{"formula": "Fe_Mo+O_S complex, two substituents on neighbouring sites, in isolated free-standing monolayer 2H-MoS2", "xc": "dielectric-dependent range-separated hybrid r²SCAN", "remark": "such values missed their lab check", "transition level above valence band (+1/0) [eV]": 0.72, "transition level below conduction band (+1/0) [eV]": 2.03, "transition level relative to the vacuum level (+1/0) [eV]": -5.93, "transition level above valence band (0/-1) [eV]": 1.65, "transition level below conduction band (0/-1) [eV]": 1.10, "transition level relative to the vacuum level (0/-1) [eV]": -5.01}
{"formula": "Al7BN8", "sg": "No. 8", "case": "Bi-for-Al substitution, an ordered alloy, on the 4b site with 4 N neighbours at a mean 1.88 Å", "xc": "r²SCAN with HSE06 band edges", "remark": "spin-orbit coupling matters here, and is left out; a charge may not be stable; the host's gap may be too narrow", "transition level above valence band (0/-1) [eV]": 4.49, "transition level below conduction band (0/-1) [eV]": 0.59}
{"formula": "silicon carbodiimide nitride", "sg": "No. 41", "case": "La-for-C substitution", "xc": "r²SCAN with HSE06 band edges", "remark": "less sure for a partly filled d or f shell; an unsure finite-size correction; a charge may not be stable; the host's gap may be too narrow; this method missed its lab check", "transition level above valence band (+2/+1) [eV]": 1.73, "transition level below conduction band (+2/+1) [eV]": 4.04}
{"formula": "interstitial Y in a-Si:H with 10 at.% H", "case": "mean over cells' lowest sites", "xc": "HSE06 on r²SCAN geometries", "remark": "not checked against measurements; a learned potential made the glass; charge or spin leaves the guest in some cells", "transition level above valence band (+3/+2) [eV]": 0.12, "transition level above valence band (+2/+1) [eV]": 0.48}
{"formula": "3C-gallium phosphide", "case": "Ga-on-P antisite, in its lowest form at each charge", "xc": "DD-r²SCAN", "remark": "not checked against measurements", "transition level above valence band (-1/-2) [eV]": 1.23, "pressure coefficient of the transition level's height above the valence band (-1/-2) [meV/GPa]": 5, "pressure coefficient of the transition level's depth below the conduction band (-1/-2) [meV/GPa]": -23}
{"formula": "zinc-blende ZnS", "sg": "No. 216", "case": "vanadium-for-Zn substitution, in its lowest form at each charge", "xc": "HSE", "remark": "not checked against measurements", "transition level above valence band (+1/0) [eV]": 1.79, "pressure coefficient of the transition level's height above the valence band (+1/0) [meV/GPa]": -1, "pressure coefficient of the transition level's depth below the conduction band (+1/0) [meV/GPa]": 64}
{"formula": "monoclinic hafnium oxide", "case": "W-for-Hf substitution paired with a vacancy on the O sublattice, on the O site with 4 Hf neighbours at a mean 2.20 Å, net spin 2 μB at charge 0 and 3 μB at charge -1, in a metastable form at charge -1", "xc": "HISS", "remark": "this method missed its lab check", "transition level above valence band (0/-1) [eV]": 5.95, "transition level below conduction band (0/-1) [eV]": 0.63}
{"formula": "α-quartz germanium dioxide", "case": "Al-for-Ge substitution paired with a vacancy on the O sublattice, in its lowest form at each charge", "xc": "r²SCAN", "remark": "the pair may not be bound; not checked against measurements", "transition level above valence band (0/-1) [eV]": 2.75, "pressure coefficient of the transition level's height above the valence band (0/-1) [meV/GPa]": -28, "pressure coefficient of the transition level's depth below the conduction band (0/-1) [meV/GPa]": 69}
{"formula": "diamond-cubic germanium", "sg": "No. 227", "case": "Bi substitutional paired with a S substitutional, in its lowest form at each charge", "xc": "HSE", "transition level above valence band (+1/-1) [eV]": 0.68, "pressure coefficient of the transition level's height above the valence band (+1/-1) [meV/GPa]": 0, "pressure coefficient of the transition level's depth below the conduction band (+1/-1) [meV/GPa]": 50}
{"formula": "rhombohedral lanthanum aluminate", "sg": "No. 167", "case": "Si-for-O substitution", "xc": "HSE", "remark": "r2SCAN misplaces the host's 4f levels; the host's gap may be too narrow", "transition level above valence band (+4/+2) [eV]": 3.40, "transition level below conduction band (+4/+2) [eV]": 2.08, "transition level above valence band (+2/0) [eV]": 3.64, "transition level below conduction band (+2/0) [eV]": 1.84}
{"formula": "B1 magnesium oxide", "case": "Pb-for-Mg substitution, net spin 0 μB at charge +2 and 1 μB at charge +1", "xc": "HISS", "remark": "this method missed its lab check", "transition level above valence band (+2/+1) [eV]": 3.69, "transition level below conduction band (+2/+1) [eV]": 4.12}
{"formula": "4H-silicon carbide", "sg": "No. 186", "case": "Ge-for-Si substitution paired with a vacancy on the Si sublattice, on the quasi-cubic site of Si and the quasi-cubic site of Si, net spin 2 μB at charge -2 and 1 μB at charge -3", "xc": "HISS", "remark": "the spin is unsure; the pair isn't bound at some charges; this method missed its lab check", "transition level above valence band (-2/-3) [eV]": 3.04, "transition level below conduction band (-2/-3) [eV]": 0.64}
{"formula": "iron adatom on a free-standing trigonal-prismatic (2H) MoTe2 monolayer", "xc": "dielectric-dependent range-separated hybrid r²SCAN", "remark": "the same atoms are lower as another defect; such values missed their lab check", "transition level above valence band (+1/0) [eV]": 1.02, "transition level below conduction band (+1/0) [eV]": 0.88, "transition level relative to the vacuum level (+1/0) [eV]": -4.37}
{"formula": "diamond cubic silicon", "sg": "No. 227", "case": "Au substitutional paired with a C interstitial defect, net spin 1 μB at charge 0 and 0 μB at charge -1", "xc": "r²SCAN", "remark": "the spin is unsure; the same atoms are lower as another defect; may be a broken-symmetry spin state; this method missed its lab check", "transition level above valence band (0/-1) [eV]": 0.40, "transition level below conduction band (0/-1) [eV]": 0.37}
{"formula": "θ-alumina", "sg": "No. 12", "case": "F-for-O substitution paired with a Hf-for-Al substitution, in its lowest form at each charge", "xc": "DD-r²SCAN", "remark": "not checked against measurements", "transition level above valence band (-1/-2) [eV]": 7.46, "pressure coefficient of the transition level's height above the valence band (-1/-2) [meV/GPa]": 12, "pressure coefficient of the transition level's depth below the conduction band (-1/-2) [meV/GPa]": 33}
{"formula": "β-Ga2O3", "sg": "C2/m", "case": "S on O's site, on the O site with 3 Ga neighbours at a mean 1.91 Å, net spin 1 μB at charge +1 and 0 μB at charge 0", "xc": "HSE", "remark": "one charge is never the lowest (negative U)", "transition level above valence band (+1/0) [eV]": 1.05, "transition level below conduction band (+1/0) [eV]": 3.16}
{"formula": "ZB gallium arsenide", "case": "F-for-As substitution, net spin 0 μB at charge +2 and 1 μB at charge +1", "xc": "HISS", "remark": "one charge is never the lowest (negative U); this method missed its lab check", "transition level above valence band (+2/+1) [eV]": 0.99, "transition level below conduction band (+2/+1) [eV]": 0.73}
{"formula": "GaAl7N8", "sg": "No. 8", "case": "Mg interstitial defect, an ordered alloy", "xc": "r²SCAN with HSE06 band edges", "remark": "a lower state may be missing; the carriers may be the host's own; the host's gap may be too narrow", "transition level above valence band (+2/0) [eV]": 4.16, "transition level below conduction band (+2/0) [eV]": 1.07}
{"formula": "HfZrO4", "sg": "Pc", "case": "La on Hf's site, net spin 3 μB at charge +2 and 2 μB at charge +1", "xc": "DD-r²SCAN", "remark": "the same atoms are lower as another defect; the spin is unsure; the host itself traps this carrier about as well", "transition level above valence band (+2/+1) [eV]": 0.81, "transition level below conduction band (+2/+1) [eV]": 5.52}
{"formula": "added Bi atom in a-La2O3", "case": "mean over cells' lowest sites", "xc": "DD-PBE0 on r²SCAN geometries", "remark": "not checked against measurements; a learned potential made the glass; this method may prefer other sites", "transition level above valence band (+3/+1) [eV]": 2.65, "transition level above valence band (+1/-1) [eV]": 3.23}
{"formula": "wurtzite ZnO", "sg": "P63mc", "case": "P on O's site, net spin 1 μB at charge +2 and 0 μB at charge +1", "xc": "HISS", "remark": "one charge is never the lowest (negative U); this method missed its lab check", "transition level above valence band (+2/+1) [eV]": 1.67, "transition level below conduction band (+2/+1) [eV]": 1.79}
{"formula": "substitutional Ga on the Sn site in a freestanding puckered SnSe monolayer", "xc": "r²SCAN+rVV10", "remark": "one charge is never the lowest in HSE06 (negative U); such values missed their lab check", "transition level above valence band (+1/0) [eV]": 0.64, "transition level below conduction band (+1/0) [eV]": 0.75, "transition level relative to the vacuum level (+1/0) [eV]": -4.01, "transition level above valence band (0/-1) [eV]": 0.62, "transition level below conduction band (0/-1) [eV]": 0.77, "transition level relative to the vacuum level (0/-1) [eV]": -4.04}
{"formula": "wurtzite gallium nitride", "case": "In-for-Ga substitution paired with the N self-interstitial, net spin 1 μB at charge 0 and 0 μB at charge -1", "xc": "HSE", "remark": "the pair isn't bound at some charges", "transition level above valence band (0/-1) [eV]": 2.65, "transition level below conduction band (0/-1) [eV]": 0.56}
{"formula": "α-quartz SiO2", "sg": "P3221", "case": "Ge on Si's site next to interstitial H, net spin 0 μB at charge +1 and 1 μB at charge 0", "xc": "HSE", "remark": "it has rearranged away from the named sites; one charge is never the lowest (negative U)", "transition level above valence band (+1/0) [eV]": 4.98, "transition level below conduction band (+1/0) [eV]": 2.85}
{"formula": "zinc-blende GeSi", "sg": "No. 216", "case": "K-for-Ge substitution", "xc": "HSE", "remark": "not converged with the cell's size", "transition level above valence band (0/-1) [eV]": 0.70, "transition level below conduction band (0/-1) [eV]": 0.39}
{"formula": "MgZnSe2", "sg": "No. 115", "case": "Hf-for-Zn substitution, an ordered alloy", "xc": "G0W0 from r²SCAN + r²SCAN+rVV10 relaxation energies", "remark": "spin-orbit coupling matters here, and is left out; less sure for a partly filled d or f shell; the host's gap may be too narrow; not converged with the cell's size; not checked against measurements", "transition level above valence band (+2/+1) [eV]": 2.39, "transition level above valence band (+1/0) [eV]": 2.96}
{"formula": "GaAlSb2", "sg": "P-4m2", "case": "As on Ga's site, an ordered alloy", "xc": "r²SCAN+rVV10 with HSE06 band edges", "remark": "spin-orbit coupling matters here, and is left out", "transition level above valence band (+1/0) [eV]": 0.52, "transition level below conduction band (+1/0) [eV]": 0.58}
{"formula": "β-silicon nitride", "case": "Mg-for-Si substitution paired with a Si-on-N antisite, in its lowest form at each charge", "xc": "r²SCAN", "remark": "its two charges lie on unlike sites or axes; not checked against measurements", "transition level above valence band (+3/+1) [eV]": 1.55, "pressure coefficient of the transition level's height above the valence band (+3/+1) [meV/GPa]": 5, "pressure coefficient of the transition level's depth below the conduction band (+3/+1) [meV/GPa]": 9}
{"formula": "BN", "sg": "F-43m", "case": "interstitial H, net spin 1 μB at charge 0 and 0 μB at charge -1, in a metastable form at charge 0", "xc": "HISS", "remark": "this method missed its lab check", "transition level above valence band (0/-1) [eV]": 4.24, "transition level below conduction band (0/-1) [eV]": 2.41}
{"formula": "YAG garnet", "case": "Ir-for-Al substitution, on the 16a site with 6 O neighbours at a mean 1.92 Å", "xc": "r²SCAN with HSE06 band edges", "remark": "spin-orbit coupling matters here, and is left out; less sure for a partly filled d or f shell; an unsure finite-size correction; the carriers may be the host's own; a charge may not be stable; the host's gap may be too narrow", "transition level above valence band (+3/+2) [eV]": 0.64, "transition level below conduction band (+3/+2) [eV]": 5.61, "transition level above valence band (-2/-4) [eV]": 5.89, "transition level below conduction band (-2/-4) [eV]": 0.37}
{"formula": "anatase (titanium dioxide)", "case": "Co-for-Ti substitution, net spin 2 μB at charge +1 and 1 μB at charge 0", "xc": "HISS", "remark": "the same atoms are lower as another defect; the host itself traps this carrier about as well; this method missed its lab check", "transition level above valence band (+1/0) [eV]": 1.39, "transition level below conduction band (+1/0) [eV]": 3.07}
{"formula": "added Mo atom in a-Zr2Al2O7", "case": "mean over cells' lowest sites", "xc": "r²SCAN", "remark": "not checked against measurements; a learned potential made the glass", "transition level above valence band (+5/+4) [eV]": 1.28}